Simulation summary

With r2SCAN, we obtain for Ac6BiO12 (space group No. 148) a number of electrons in occupied 6s states per Bi atom of 1.1, a normalized first moment of the occupied Bi 6s projected density of states about E_F of -8.02 eV, a number of electrons in occupied 6p states per Bi atom of 1.1, a normalized first moment of the occupied Bi 6p projected density of states about E_F of -3.37 eV, a number of electrons in occupied 6d states per Ac atom of 1.1 and a normalized first moment of the occupied Ac 6d projected density of states about E_F of -1.72 eV. Calculations on MgNiGe (space group No. 62) with r2SCAN yield a number of electrons in occupied 3d states per Ni atom of 9.0, a normalized first moment of the occupied Ni 3d projected density of states about E_F of -2.26 eV, a number of electrons in occupied 4s states per Ge atom of 1.6, a normalized first moment of the occupied Ge 4s projected density of states about E_F of -9.35 eV, a number of electrons in occupied 4p states per Ge atom of 3.7 and a normalized first moment of the occupied Ge 4p projected density of states about E_F of -3.68 eV. Calculations on La4As3Te (space group No. 47) with r2SCAN+rVV10 yield a number of electrons in occupied 5d states per La atom of 2.0, a number of electrons in occupied 4f states per La atom of 0.2, a normalized first moment of the occupied La 4f projected density of states about E_F of -2.10 eV, a number of electrons in occupied 4s states per As atom of 1.5, a normalized first moment of the occupied As 4s projected density of states about E_F of -10.32 eV and a number of electrons in occupied 4p states per As atom of 3.8. With r2SCAN, we obtain for BaMg2Ag (space group No. 63) a number of electrons in occupied 5p states per Ba atom of 6.0, a normalized first moment of the occupied Ba 5p projected density of states about E_F of -14.14 eV, a number of electrons in occupied 4d states per Ag atom of 9.9 and a normalized first moment of the occupied Ag 4d projected density of states about E_F of -5.21 eV. With r2SCAN, we obtain for Sc7AsS5 (space group No. 63) a number of electrons in occupied 3d states per Sc atom of 2.0, a normalized first moment of the occupied Sc 3d projected density of states about E_F of -2.93 eV, a number of electrons in occupied 4s states per As atom of 1.6, a normalized first moment of the occupied As 4s projected density of states about E_F of -11.61 eV, a number of electrons in occupied 4p states per As atom of 4.1 and a normalized first moment of the occupied As 4p projected density of states about E_F of -3.58 eV. Calculations on Rb4Ag2BiSb (space group No. 38) with r2SCAN+rVV10 yield a number of electrons in occupied 6p states per Bi atom of 4.5, a centroid of the occupied Bi 6p PDOS (E_VBM = 0) of -0.75 eV, a number of electrons in occupied 5s states per Sb atom of 1.7, a centroid of the occupied Sb 5s PDOS (E_VBM = 0) of -8.11 eV, a number of electrons in occupied 5p states per Sb atom of 4.5 and a centroid of the occupied Sb 5p PDOS (E_VBM = 0) of -0.83 eV. With r2SCAN, we obtain for Zr8Co2Ru (space group C2/m) a number of electrons in occupied 4d states per Zr atom of 3.1, a normalized first moment of the occupied Zr 4d projected density of states about E_F of -1.91 eV, a number of electrons in occupied 3d states per Co atom of 7.9, a normalized first moment of the occupied Co 3d projected density of states about E_F of -1.98 eV, a number of electrons in occupied 4d states per Ru atom of 7.4 and a normalized first moment of the occupied Ru 4d projected density of states about E_F of -2.61 eV. Calculations on CaCo(AsO4)(OH) (space group P212121) with r2SCAN+U yield a number of electrons in occupied 4p states per As atom of 1.2, a centroid of the occupied As 4p PDOS (E_VBM = 0) of -5.80 eV, a number of electrons in occupied 2p states per O atom of 5.1 and a centroid of the occupied O 2p PDOS (E_VBM = 0) of -3.65 eV. With r2SCAN, we obtain for ScZrPd3 (space group No. 12) a number of electrons in occupied 3d states per Sc atom of 1.7, a normalized first moment of the occupied Sc 3d projected density of states about E_F of -2.40 eV, a number of electrons in occupied 4d states per Zr atom of 2.9, a normalized first moment of the occupied Zr 4d projected density of states about E_F of -2.67 eV, a number of electrons in occupied 4d states per Pd atom of 9.2 and a normalized first moment of the occupied Pd 4d projected density of states about E_F of -3.50 eV. Calculations on ordered MnIn0.5Ga0.5O3 (space group No. 146) with r2SCAN+U yield a number of electrons in occupied 3d states per Mn atom of 4.9, a centroid of the occupied Mn 3d PDOS (E_VBM = 0) of -3.87 eV, a number of electrons in occupied 5s states per In atom of 0.6, a centroid of the occupied In 5s PDOS (E_VBM = 0) of -6.38 eV, a number of electrons in occupied 5p states per In atom of 0.7 and a centroid of the occupied In 5p PDOS (E_VBM = 0) of -4.84 eV. Calculations on Mn4Nb2O9 (space group No. 165) with r2SCAN+U yield a number of electrons in occupied 3d states per Mn atom of 5.2, a centroid of the occupied Mn 3d PDOS (E_VBM = 0) of -2.42 eV, a number of electrons in occupied 4d states per Nb atom of 2.6, a centroid of the occupied Nb 4d PDOS (E_VBM = 0) of -4.95 eV, a number of electrons in occupied 2p states per O atom of 5.0 and a centroid of the occupied O 2p PDOS (E_VBM = 0) of -3.76 eV. With r2SCAN+U, we obtain for K4CaPu3O12 (space group No. 229) a number of electrons in occupied 2p states per O atom of 4.6 and a centroid of the occupied O 2p PDOS (E_VBM = 0) of -2.78 eV. With r2SCAN, we obtain for ErFe6Ge6 (space group No. 191) a number of electrons in occupied 5d states per Er atom of 2.6, a normalized first moment of the occupied Er 5d projected density of states about E_F of -3.55 eV, a number of electrons in occupied 3d states per Fe atom of 6.8, a normalized first moment of the occupied Fe 3d projected density of states about E_F of -2.94 eV, a number of electrons in occupied 4s states per Ge atom of 1.4 and a normalized first moment of the occupied Ge 4s projected density of states about E_F of -9.37 eV. Calculations on ScMn4Si2 (space group No. 136) with r2SCAN yield a number of electrons in occupied 3d states per Sc atom of 1.9, a normalized first moment of the occupied Sc 3d projected density of states about E_F of -1.93 eV, a number of electrons in occupied 3d states per Mn atom of 5.8, a normalized first moment of the occupied Mn 3d projected density of states about E_F of -2.70 eV, a number of electrons in occupied 3p states per Si atom of 3.4 and a normalized first moment of the occupied Si 3p projected density of states about E_F of -3.37 eV. Calculations on ScZrAl2 (space group No. 65) with r2SCAN yield a number of electrons in occupied 3d states per Sc atom of 1.9, a normalized first moment of the occupied Sc 3d projected density of states about E_F of -1.62 eV, a number of electrons in occupied 4d states per Zr atom of 3.2, a normalized first moment of the occupied Zr 4d projected density of states about E_F of -1.76 eV, a number of electrons in occupied 3p states per Al atom of 2.3 and a normalized first moment of the occupied Al 3p projected density of states about E_F of -2.59 eV. With r2SCAN+rVV10, we obtain for C14H12N2O2 (space group Pc) a number of electrons in occupied 2p states per N atom of 3.5 and a centroid of the occupied N 2p PDOS (E_VBM = 0) of -3.81 eV. Calculations on Sc2AgAu (space group No. 225) with r2SCAN yield a number of electrons in occupied 3d states per Sc atom of 1.9, a normalized first moment of the occupied Sc 3d projected density of states about E_F of -2.12 eV, a number of electrons in occupied 4d states per Ag atom of 9.7, a normalized first moment of the occupied Ag 4d projected density of states about E_F of -5.43 eV, a number of electrons in occupied 5d states per Au atom of 9.6 and a normalized first moment of the occupied Au 5d projected density of states about E_F of -5.20 eV. With r2SCAN, we obtain for LaMoFe11 (space group No. 44) a number of electrons in occupied 3d states per Fe atom of 6.7 and a normalized first moment of the occupied Fe 3d projected density of states about E_F of -2.51 eV. Calculations on Zr3Ni4Si2 (space group P-62m) with r2SCAN yield a number of electrons in occupied 4d states per Zr atom of 3.2, a normalized first moment of the occupied Zr 4d projected density of states about E_F of -2.53 eV, a number of electrons in occupied 3d states per Ni atom of 8.8, a normalized first moment of the occupied Ni 3d projected density of states about E_F of -2.11 eV, a number of electrons in occupied 3p states per Si atom of 3.1 and a normalized first moment of the occupied Si 3p projected density of states about E_F of -3.17 eV. Calculations on La2YGaC (space group P4/mmm) with r2SCAN yield a number of electrons in occupied 5d states per La atom of 2.0, a number of electrons in occupied 4f states per La atom of 0.2, a normalized first moment of the occupied La 4f projected density of states about E_F of -1.23 eV, a number of electrons in occupied 4d states per Y atom of 1.7, a number of electrons in occupied 4s states per Ga atom of 1.3 and a normalized first moment of the occupied Ga 4s projected density of states about E_F of -5.34 eV. Calculations on Rh4Ga3Si (space group No. 139) with r2SCAN yield a number of electrons in occupied 3p states per Si atom of 2.5 and a normalized first moment of the occupied Si 3p projected density of states about E_F of -5.34 eV. Calculations on C15H16BrNO5 (space group No. 2) with r2SCAN+rVV10 yield a number of electrons in occupied 2p states per N atom of 1.9, a centroid of the occupied N 2p PDOS (E_VBM = 0) of -8.18 eV, a number of electrons in occupied 4p states per Br atom of 5.0 and a centroid of the occupied Br 4p PDOS (E_VBM = 0) of -2.34 eV. Calculations on Zr3Ni4Bi4 (space group I-42m) with r2SCAN yield a number of electrons in occupied 6p states per Bi atom of 3.7 and a centroid of the occupied Bi 6p PDOS (E_VBM = 0) of -2.95 eV. With r2SCAN+rVV10, we obtain for C24H28N2 (space group No. 2) a number of electrons in occupied 2p states per C atom of 2.9, a centroid of the occupied C 2p PDOS (E_VBM = 0) of -5.58 eV, a number of electrons in occupied 1s states per H atom of 0.7, a centroid of the occupied H 1s PDOS (E_VBM = 0) of -6.00 eV, a number of electrons in occupied 2p states per N atom of 3.5 and a centroid of the occupied N 2p PDOS (E_VBM = 0) of -4.53 eV.